{"compound": "Zn2Be3Ge2Si3N10", "space_group": "#26", "method": "hybrid DFT (HSE06)", "energy above competing phases [meV/atom]": 47}
{"compound": "CdIn10SnTe12Se6", "space_group": "#1", "method": "r2SCAN+rVV10", "energy above competing phases [meV/atom]": 35}
{"compound": "Re2Si3", "space_group": "#139", "method": "DFT (r2SCAN)", "energy above competing phases [meV/atom]": 73, "states at Fermi level [per eV per atom]": 0.16}
{"compound": "BeSi3As2", "space_group": "#36", "method": "DFT (r2SCAN)", "energy above competing phases [meV/atom]": 21}
{"compound": "Ca2Cd15Al2Si6O32", "space_group": "#2", "method": "DFT (r2SCAN)", "energy above competing phases [meV/atom]": 44}
{"compound": "TaNb38O40", "space_group": "#1", "method": "DFT (r2SCAN)", "energy above competing phases [meV/atom]": 33, "states at Fermi level [per eV per atom]": 0.35}
{"compound": "Ca4IrIn", "space_group": "#216", "method": "DFT (r2SCAN)", "remark": "with spin-orbit coupling", "energy above competing phases [meV/atom]": 55}
{"compound": "Ba3O2(O2)", "space_group": "P63/mmc", "method": "DFT (r2SCAN)", "energy above competing phases [meV/atom]": 81}
{"compound": "KTlAl2As4S10", "space_group": "#1", "method": "DFT (r2SCAN)", "energy above competing phases [meV/atom]": 11, "cohesive energy [eV/atom]": 3.50}
{"compound": "Zr2Nb3AlGeSi2", "space_group": "P41", "method": "DFT (r2SCAN)", "energy above competing phases [meV/atom]": 3, "cohesive energy [eV/atom]": 6.07, "states at Fermi level [per eV per atom]": 0.21}
{"compound": "Li3MgBeAl7Sb4Te8", "space_group": "P1", "method": "r2SCAN+rVV10", "energy above competing phases [meV/atom]": 32}
{"compound": "Mg11Ga18S36", "space_group": "#1", "method": "DFT (r2SCAN)", "energy above competing phases [meV/atom]": 50}
{"compound": "RbPaO3", "space_group": "Pm-3m", "method": "DFT (r2SCAN)", "energy above competing phases [meV/atom]": -161}
{"compound": "Na2PdPtIn", "space_group": "Imm2", "method": "r2SCAN+rVV10", "remark": "with spin-orbit coupling", "energy above competing phases [meV/atom]": 97}
{"compound": "BiCu15CdZn8Ge7S32", "space_group": "#1", "method": "r2SCANh", "energy above competing phases [meV/atom]": 24}
{"compound": "TaMoS4", "space_group": "Pbcm", "method": "DFT (r2SCAN)", "energy above competing phases [meV/atom]": 13}
{"compound": "MgSc8(SH)6Se2S8", "space_group": "C2", "method": "DFT (r2SCAN)", "energy above competing phases [meV/atom]": 50}
{"compound": "Cs2KLuH6", "space_group": "#225", "method": "DFT (r2SCAN)", "energy above competing phases [meV/atom]": 25}
{"compound": "K18Ni10Sn11O40", "space_group": "#1", "method": "r2SCAN+U", "energy above competing phases [meV/atom]": 20}
{"compound": "Tl11Sr12AuBr24Cl12", "space_group": "#44", "method": "r2SCAN+rVV10", "remark": "with spin-orbit coupling", "energy above competing phases [meV/atom]": 72}
{"compound": "TlLuCl6", "space_group": "#148", "method": "DFT (r2SCAN)", "energy above competing phases [meV/atom]": 50}
{"compound": "Mg25SnSe27", "space_group": "#107", "method": "r2SCAN+rVV10", "energy above competing phases [meV/atom]": 20}
{"compound": "PbS", "space_group": "P-6m2", "method": "rev-vdW-DF2", "energy above competing phases [meV/atom]": 49}
{"compound": "ScZr3C3", "space_group": "#12", "method": "r2SCAN+rVV10", "energy above competing phases [meV/atom]": -2, "cohesive energy [eV/atom]": 7.38, "states at Fermi level [per eV per atom]": 0.33}